Ba2TiMnO6 (space group P4/mmm), on the lattice of Ba2ZrMnO6 / AM05 / total magnetic moment per atom: 0.30 μB/atom
YMn6Sn6 (space group P6/mmm) / WC / total magnetic moment per atom: 1.00 μB/atom
Sr2TiMnO6 (space group P4/mmm) / LAK (remark: not the ground state) / total magnetic moment per atom: 0.30 μB/atom
TiNbO₄ (titanium niobium oxide) (space group No. 115) / WC / total magnetic moment per atom: 0.15 μB/atom
AlCl₂CrO₂ (space group No. 25), ε_[010] = +3%, uniaxial / LDA+U / total magnetic moment per atom: 0.50 μB/atom
SnReSe₄ (tin rhenium selenide) (space group No. 156), at the lattice parameters of SnReS₄ / rev-vdW-DF2 / total magnetic moment per atom: 0.14 μB/atom
NaNdS₂ (sodium neodymium sulfide) (space group No. 166) / r2SCAN0+D4 / total magnetic moment per atom: 0.75 μB/atom
Cl₃N₃Ni₂Sc₂ (space group No. 187) / revPBE / total magnetic moment per atom: 0.25 μB/atom